| crystal | symmetry | system | method | remark | result | expt. |
|---|---|---|---|---|---|---|
| NaLi2WF6 | R-3 | - | WC | doubtful: the average over energy may be far from the value at the Fermi level itself, and can even change the other way | electronic density of states near the Fermi level (within about 0.2 eV) 1.613 states/eV per atom | - |
| CaO4 | P2/m | - | rev-vdW-DF2 | - | electronic density of states near the Fermi level (within about 0.2 eV) 0.924 states/eV per atom | - |
| PtSSe | P63mc | in the unit cell of HfSSe | LDA | - | electron effective mass 0.29 m₀ | - |
| BaSrPb4O6 | Amm2 | - | HSE | - | calculated electronic band gap 2.22 eV | - |
| C14H10In2Cl4O4 | P-1 | in the unit cell of C14H10Al2Cl4O4 | r2SCAN+D4 | - | calculated electronic band gap 3.40 eV | - |
| CuO8W2Y | P-1 | - | GW (G0W0 from r2SCAN) | - | calculated minimum direct band gap 2.720 eV | - |
| selenium dioxide | P42/mbc | - | HSE06+D3(BJ) | - | strong-absorption onset (α = 10 μm⁻¹) 5.443 eV; 589 nm reflectivity 11.33 %; refractive index at 589 nm 2.014; optical constant k at λ = 589 nm 0.000; refractive index at 193 nm 2.772; optical constant k at λ = 193 nm 1.177 | refractive index = 1.76 (at 589 nm) |
| AsNiZr | Cmcm | biaxial ε∥ = -1.6%, (001) plane | r2SCAN+D3(BJ) | - | electronic density of states near the Fermi level (within about 0.2 eV) 0.626 states/eV per atom; elastic strain energy 5.186 meV atom⁻¹; average of the two in-plane principal stresses (tension taken as positive) -3.162 GPa | - |
| As2MnPtSr | F222 | - | MS-B86bl | - | calculated electronic band gap 0.00 eV | - |
| ordered TiPtSe2.5Te1.5 | Pm | - | rev-vdW-DF2 | - | calculated electronic band gap 0.00 eV | - |
| Te2O2SeS | Pm | +2% biaxial strain in the (001) plane, other dimensions held | rev-vdW-DF2 | doubtful: it relaxed to a cell whose proportions differ from the given one's by over 8% | electron effective mass 0.25 m₀ | - |
| Zn4HgSeTe4 | P1 | +0.8% biaxial strain in the (001) plane | GGA-PBEsol | - | harmonic mean of the directional hole effective masses 0.128 m₀; elastic strain energy 0.781 meV atom⁻¹; average of the two in-plane principal stresses (tension taken as positive) 0.609 GPa | - |
| ordered SrNiSn0.5Si1.5 | Cm | ε_[100] = +1.5%, uniaxial | r2SCAN+SOC | - | electronic density of states near the Fermi level (within about 0.4 eV) 0.427 states/eV per atom | - |
| FSSm | P4/nmm | - | r2SCAN+SOC | - | electronic density of states near the Fermi level (within about 0.2 eV) 0.875 states/eV per atom; maximum site-projected spin moment 4.955 μ_B; maximum on-site orbital magnetic moment (absolute value) 0.476 μ_B | - |
| BrCsS3 | R3m | - | HSE | - | calculated minimum direct band gap 2.630 eV | - |
| Al4Fe | I4/m | - | PBEsol+DMFT | - | maximum long-time d-shell magnetic moment in the paramagnetic phase 0.407 μ_B; maximum instantaneous local moment of a d shell 1.731 μ_B; quasiparticle mass enhancement 1.304 | - |